| formula | space group | case | functional | remark | enthalpy of formation [eV atom⁻¹] | observed |
|---|---|---|---|---|---|---|
| N<sub>2</sub>OCl | No. 166 | - | rev-vdW-DF2 | - | 1.63 | - |
| TiTe<sub>2</sub> (titanium ditelluride) | No. 160 | - | RPBE | doubtful: it includes the strain energy of another functional's geometry | -0.58 | TiTe2 (P-3m1): formation enthalpy = -0.736 eV/atom |
| WSn2S6 | - | sheet | DFT (PBE) | - | -0.18 | - |
| Mo<sub>2</sub>F<sub>5</sub> | No. 15 | - | DFT (PBE) | not the ground state; doubtful: the run may have ended in a false, metastable or unconverged electronic or spin state | -1.86 | - |
| Ba<sub>2</sub>LaTaO<sub>6</sub> | No. 12 | - | DFT (PBE) | doubtful: it includes the strain energy of another functional's geometry | -3.20 | - |
| TiNbMo<sub>2</sub> | No. 225 | - | DFT (PBEsol) | - | -0.10 | - |
| Ru<sub>2</sub>GeSi | No. 4 | - | SevenNet-l3i5 (machine-learned potential) | - | -0.46 | - |
| LiVP<sub>3</sub>O<sub>10</sub>H | No. 5 | - | DFT (PBEsol) | - | -2.13 | - |